Computed values

When an O atom (bonded to 3 In and 1 Ga; 2.89 Å from the defect) at an O vacancy holding one H (charge +1; as H on metal; the missing O was bonded to 1 In and 3 Ga; nearest metals Ga at 2.0 Å, Ga at 2.3 Å, Ga at 2.4 Å, In at 2.5 Å and Ga at 3.7 Å) in amorphous InGaZnO4 is calculated with LAK on r²SCAN geometries (remark: such values missed their lab check; a learned potential made the glass; the sign means little, as η is near 1), the quadrupole coupling C_Q of ¹⁷O is -2.64 MHz.